Formula; System; Method; Remark; In 3d5/2 binding energy (referenced to the vacuum level of the adsorbate-free surface, calibrated to one measured line) [eV]
bare bixbyite In2O3(111); "surface In atom (bonded to 5 O, and to Cl of the adsorbate; 1.3 Å below the adsorbate-free surface's top heavy atom) beside intact adsorbed MoO2Cl2, coverage 0.56 per nm²"; HSE06 ΔSCF on r2SCAN+rVV10 geometries; "its lab check passed, but had no case like this; its calibration, in a metal, may not carry over; at best metastable, as a reacted form is lower"; 449.93